At the HISS level, an O vacancy with added 2 H near the interface of amorphous SiO2 on amorphous InGaZnO4 (model 2) (a-InGaZnO4 side of interface 1, d = 1.2 Å) (remark: one site in one model; the defect moves or rebonds away from this site; an unsure charge correction; a lower structure may be missing; the passivant doesn't stay bonded at the defect; includes a wider rearrangement of the stack; not checked against measurements) shows a binding energy (positive if bound) relative to 2 free H atoms (charge +2 before and after) of 1.82 eV.
At the HISS level, an N vacancy with added 2 H near the interface of Al2O3 on GaN(0001) (1.5 Å into the GaN from interface 1, the Ga face, (0001), of GaN against Al2O3) (remark: one site in one model; the defect moves or rebonds away from this site; includes a wider rearrangement of the stack; not checked against measurements) shows a binding energy (positive if bound) relative to 2 free H atoms (charge +2 before and after) of 3.67 eV and a binding energy (positive if bound) relative to 2 free H atoms (charge +1 before and after) of 3.43 eV.
At the HISS level, a (V_O + 2H) defect near the interface of Al2O3 with the Al0.25Ga0.75N(0001) substrate (amorphous Al2O3 on Al0.25Ga0.75N(0001) (Ga face), interface no. 1, 0.8 Å from the interface into the Al2O3) (remark: one site in one model; the passivant doesn't stay bonded at the defect; not checked against measurements) shows a binding energy (positive if bound) relative to 2 free H atoms (charge +1 before and after) of 3.68 eV.
At the HISS level, an interfacial As-vacancy–2H complex at the Al2O3/GaAs(001) interface with Ga termination (1.7 Å deep in GaAs, from interface 1 at its cation-terminated top (001) face bordering Al2O3) (remark: one site in one model; the defect moves or rebonds away from this site; includes a wider rearrangement of the stack; not checked against measurements) shows a binding energy (positive if bound) relative to 2 free H atoms (charge 0 before and after) of 6.02 eV and a binding energy (positive if bound) relative to 2 free H atoms (Fermi level at the CBM of GaAs) of 5.74 eV.
At the HISS level, an O vacancy decorated with 2 H atoms in the interfacial region of amorphous SiO2 on monolayer MoS2 (a-SiO2 side of interface 1, d = 1.8 Å) (remark: one site in one model; includes a wider rearrangement of the stack; not checked against measurements) shows a binding energy (positive if bound) relative to 2 free H atoms (Fermi level at the VBM of monolayer MoS2) of 5.55 eV.
According to HSE06+D3(BJ), an S vacancy decorated with 2 H atoms in the interfacial region of amorphous HfO2 on monolayer WS2 (at a depth of 1.5 Å in single-layer WS2 from interface 1) (remark: one site in one model; the passivant doesn't stay bonded at the defect; its depth differs with its charge; not checked against measurements) has a binding energy (positive if bound) relative to 2 free H atoms (Fermi level at the VBM of monolayer WS2) of 8.56 eV and a binding energy (positive if bound) relative to 2 free H atoms (Fermi level at mid-gap of monolayer WS2) of 6.49 eV.
At the HSE06 hybrid DFT level, a Si vacancy with added 2 H near the interface of nitrided SiO2 on 4H-SiC(11-20) (2.2 Å into the 4H-SiC from interface 1) (remark: one site in one model; not checked against measurements) shows a binding energy (positive if bound) relative to 2 free H atoms (charge -2 before and after) of 8.63 eV.
According to HSE06 hybrid DFT, a complex of one arsenic vacancy and 2 hydrogen atoms near the interface of Al2O3 on the cation-terminated In0.5Ga0.5As(001) surface (2.0 Å deep in In0.5Ga0.5As, from interface 1 at its cation-terminated top (001) face bordering Al2O3) (remark: one site in one model; includes a wider rearrangement of the stack; the passivant doesn't stay bonded at the defect; its depth differs with its charge; not checked against measurements) has a binding energy (positive if bound) relative to 2 free H atoms (Fermi level at the VBM of In0.5Ga0.5As) of 4.75 eV.